Formula  Symmetry  Theory  Result
tetragonal Ag1 Cs2 F6  I4/mmm, No. 139  DFT (r2SCAN)  nearest neighbours (Ag–F) 1.93 Å; nearest neighbours (Cs–F) 3.14 Å
monoclinic trivanadium heptoxide (V₃O₇)  P2₁, No. 4  r2SCAN+U  nearest neighbours (V–O) 1.67 Å
Ca2FeMoO6  P21/c  r2SCAN+U  nearest neighbours (Mo–O) 1.91 Å; nearest neighbours (Fe–O) 2.00 Å; nearest neighbours (Ca–O) 2.32 Å
rhombohedral Co1 O12 Rb2 Te3  R3̄m, No. 166  DFT (r2SCAN)  nearest neighbours (Co–O) 1.86 Å; nearest neighbours (Te–O) 1.88 Å; nearest neighbours (Rb–O) 3.00 Å
orthorhombic Bi1 F8 Ra2  Imm2, No. 44  DFT (r2SCAN)  nearest neighbours (Bi–F) 2.13 Å; nearest neighbours (Ra–F) 2.73 Å
Y7BBr12  R-3  r2SCAN+rVV10  nearest neighbours (Y–B) 2.53 Å; nearest neighbours (Y–Br) 2.84 Å
monoclinic Ba2 Co1 O6 Sb1  C2/m, No. 12  r2SCAN+U  nearest neighbours (Co–O) 1.90 Å; nearest neighbours (Sb–O) 1.95 Å; nearest neighbours (Ba–O) 2.84 Å
hexagonal P4 Rb6 Re1  P6₃mc, No. 186  r2SCAN+rVV10  nearest neighbours (Re–P) 2.26 Å; nearest neighbours (Rb–P) 3.38 Å
tetragonal Bi1 Ca5 Si2  I4/mcm, No. 140  DFT (r2SCAN)  nearest neighbours (Si–Si) 2.52 Å; nearest neighbours (Ca–Si) 3.06 Å; nearest neighbours (Ca–Bi) 3.35 Å
monoclinic Mn1 Rb1 S2  C2/c, No. 15  r2SCAN+rVV10  nearest neighbours (Mn–S) 2.18 Å; nearest neighbours (Rb–S) 3.40 Å
Rb8Br3Cl4  C2/m  r2SCAN+rVV10  nearest neighbours (Rb–Cl) 3.30 Å; nearest neighbours (Rb–Br) 3.35 Å
orthorhombic Bi1 O12 W4  Fmmm, No. 69  r2SCAN+U  nearest neighbours (W–O) 1.91 Å; nearest neighbours (Bi–O) 2.47 Å